DFT results

VASP (PBE) gives a layer of lonsdaleite-structure carbon of thickness 10 µm containing 5×10¹⁵ dopant atoms per cm³ (remark: an upper limit) a log₁₀ of the tunnelling current density J<sub>t</sub> at the breakdown voltage of -20 A/cm². r2SCAN gives RbNaMoO4 (I-4) an electron self-trapping energy of 0.94 eV, an electron polaron level below the CBM of 2.17 eV and a Mo-site electron polaron level below the conduction band edge of 2.17 eV. r²SCAN+D4 predicts that germanium monosulfide (P6<sub>3</sub>mc) has an interlayer sliding barrier of 1.19 meV Å⁻². optB86b-vdW predicts that Ga<sub>2</sub>Al<sub>2</sub>SeS<sub>5</sub> (Cm) has an enthalpy of formation of -0.86 eV per atom. r2SCAN predicts that LiIrSe₂ (P-3m1, trigonal) has a net magnetic moment μ of 0.00 μB per atom. r2SCAN gives Mg<sub>2</sub>BeF<sub>6</sub> (P-31m) a theoretical density of 3.40 g/cm3, an energy relative to the most stable decomposition products of 211 meV per atom and an atomisation energy per atom of 4.90 eV per atom. r²SCAN+D4 gives alpha-titanium nitride iodide (Pmmn) a theoretical density of 4.96 g/cm3. r2SCAN gives lithium orthotantalate (P2/c) an enthalpy of formation of -2.71 eV per atom.